{"formula": "Ce2ZrO6", "sg": "Immm", "case": "+0.5% equibiaxial strain in (100)", "xc": "PBE", "longest distance from Ce to its first shell of neighbours [Å]": 2.385, "strain normal to the (100) plane [%]": -0.478}